DFT results

Formula  Symmetry  Case  Theory  Remark  Result
Cu2ZnGeS4  Ama2  +1.5% biaxial strain in the (100) plane, other dimensions held  DFT (r2SCAN)  -  average nearest-neighbor distance 2.274 angstrom; shortest S nearest-neighbour distance 2.234 angstrom; longest S bond length in the first coordination shell 2.527 angstrom
Ru2Mn intermetallic  P-3m1  -  hybrid DFT (HSE06)  not the ground state  mean density of states in a window of roughly ±0.2 eV centred on EF 0.769 states/eV per atom; spin polarization around the Fermi energy -29.88 %; largest on-site spin moment 3.856 μ_B
Co8Ni intermetallic  I4/mmm  -  EAM (force field)  -  V/N 11 Å³/atom
NbZrAl4 intermetallic  F-43m  -  PET-OMAD-S (machine-learned potential)  -  compression modulus 117 GPa
Zr3ScPt4Pd8 intermetallic  I4/mmm  -  hybrid DFT (HSE06)  -  formation energy from the elements -1.1 eV per atom
GeSi5  P-3m1  +2% uniaxial strain along [0001]  GFN1-xTB (tight binding)  without LO-TO splitting  highest phonon wavenumber at q = 0 (without LO–TO splitting) 440 cm-1
UNi5  F-43m  +3% biaxial strain in the (111) plane  r2SCAN+SOC  -  V/N 13 Å³/atom
C14H18Ag2Cl4N2  C2/m  -1.5% biaxial strain in the (001) plane  HISS  doubtful  electron effective mass m* 1.62 m_e
rhombohedral LaNiO3  -  -1.5% biaxial strain in the (0001) plane  SevenNet-0 (machine-learned potential)  -  strain energy 3.103 meV per atom; mean in-plane stress (negative in compression) -2.866 GPa
Ti4CoNiAl5 intermetallic  Pm  -2% biaxial strain in the (010) plane  HISS  -  V/N 15 Å³/atom
BaYBS4  C2/m  -  DFT (r2SCAN)  -  mh* (harmonic average over directions) 0.852 m_e
Nb2W2S7Te  P3m1  -  GFN1-xTB (tight binding)  -  mean density of states in a window of roughly ±0.4 eV centred on EF 0.562 states/eV per atom
Zr3FeCu intermetallic  Fmmm  -  DFT (PBEsol)  -  V/N 18 Å³/atom
C6H12N2S4  P-1  -  r2SCAN+D3(BJ)  -  a 5.691 angstrom; lattice parameter b 6.500 angstrom; cell length c 7.527 angstrom; density 1.592 g/cm^3; average nearest-neighbor distance 1.204 angstrom; shortest H nearest-neighbour distance 1.030 angstrom
CoNi3 intermetallic  I4/mmm  on the lattice of PtNi3  PET-OMat-S (machine-learned potential)  -  compression modulus 118 GPa
TaCoAg  Cmcm  -  PET-MAD-S 1.6 (machine-learned potential)  -  V/N 15 Å³/atom
Ca4PbBi2O2  Pmm2  -  AM05  doubtful  mh* (harmonic average over directions) 0.150 m_e
cadmium mercury zinc sulfide Cd3Hg2Zn3S8  P3m1  -  hybrid DFT (HSE06)  -  computed energy band gap 1.6 eV
TiNb3SSe7  P3m1  -  optB88-vdW  -  mean density of states in a window of roughly ±0.4 eV centred on EF 0.527 states/eV per atom
molybdenum cobalt silicide MoCo3Si4  R3  -1% biaxial strain in the (0001) plane  DFT (r2SCAN)  -  perpendicular strain ε⊥ along the (0001) normal 0.832 %
scandium indium oxide Sc2InO  R-3m  -  MACE-MPA-0 (machine-learned potential)  -  lowest Γ-point phonon frequency excluding acoustic modes (imaginary reported as negative) 94.73 cm-1
C3H6N10Te3  P1  at 2 GPa  rVV10  -  V/N 12 Å³/atom
SnTi3C2Se2  P3m1  at 6 GPa  DFT (PBEsol)  -  mean density of states in a window of roughly ±0.2 eV centred on EF 0.349 states/eV per atom
BaNi2Ga intermetallic  P63/mmc  -  DFT (PBEsol)  -  V/N 20 Å³/atom
TaWCo6 intermetallic  I4mm  -  SevenNet-0 (machine-learned potential)  -  lowest Γ-point phonon frequency excluding acoustic modes (imaginary reported as negative) 87.13 cm-1
La4In2O  I4/mmm  -  MGGAC  -  mean density of states in a window of roughly ±0.2 eV centred on EF 0.627 states/eV per atom
Ba2CuInO3S  P4/nmm  +4.5% shear strain between [110] and [001]  TPSS  -  τ 1.957 GPa
TiWCo9Cu intermetallic  R3m  -0.75% uniaxial strain along [1-100]  PBEsol+DMFT  -  largest long-lived d-shell local moment in the paramagnetic state 0.650 μ_B; maximum equal-time d-shell moment 1.613 μ_B; m*/m_band 1.834
thallium iridium bromide Tl2IrBr5  P4/mmm  -  DFT-LDA  -  formation energy from the elements -0.8 eV per atom
SnH3Br  Cmc21  -  DFT-LDA  -  V/N 17 Å³/atom
C10H15N3O8  P1  -  HSE06+D3  -  a 5.272 angstrom; lattice parameter b 7.640 angstrom; cell length c 8.374 angstrom; density 1.652 g/cm^3; average nearest-neighbor distance 1.103 angstrom; shortest N nearest-neighbour distance 1.026 angstrom
strontium magnesium zinc germanide Sr4MgZn3Ge4  C2/m  -  hybrid DFT (HSE06)  -  computed energy band gap 0.0 eV